Within r²SCAN, Ge4 N8 Nb1 W1 [Pmma] is found to have an elastic shear modulus of 75 GPa and a Young's modulus (Y) of 182 GPa.
MgTaVCoIr2Sb3 [Cc] was studied in r²SCAN, where its elastic shear modulus equals 74 GPa and its Young's modulus (Y) equals 191 GPa.
Cs1 F4 Mo1 [P2<sub>1</sub>/c] was studied in r²SCAN, where its elastic shear modulus equals 14 GPa and its Young's modulus (Y) equals 36 GPa.
BPH4 [Amm2] was studied in r²SCAN+rVV10, where its elastic shear modulus equals 10 GPa and its Young's modulus (Y) equals 26 GPa.
Within r²SCAN+rVV10, Cu9 Sc5 Se12 [P2] is found to have an elastic shear modulus of 34 GPa and a Young's modulus (Y) of 87 GPa.
Al3 B1 S6 [P2<sub>1</sub>] was studied in r²SCAN, where its elastic shear modulus equals 22 GPa and its Young's modulus (Y) equals 56 GPa.
Within r²SCAN+rVV10, TlBiTe<sub>2</sub> (thallium bismuth telluride) [R-3m] is found to have an elastic shear modulus of 20.5 GPa and a Young's modulus (Y) of 51.4 GPa.
Within r²SCAN, B5 Th1 Y1 [P2<sub>1</sub>/c] is found to have an elastic shear modulus of 69 GPa and a Young's modulus (Y) of 177 GPa.
Within PBEsol, La4MgPd [F-43m] is found to have an elastic shear modulus of 17 GPa and a Young's modulus (Y) of 46 GPa.
Cr1 Li2 O3 [C2/m] was studied in r²SCAN+U, where its elastic shear modulus equals 84 GPa and its Young's modulus (Y) equals 205 GPa.
SrThV2O8 [P21/c] was studied in r²SCAN+U, where its elastic shear modulus equals 44 GPa and its Young's modulus (Y) equals 115 GPa.
Within r²SCAN, N2 W1 Zr2 [I4/mmm] is found to have an elastic shear modulus of 157 GPa and a Young's modulus (Y) of 395 GPa.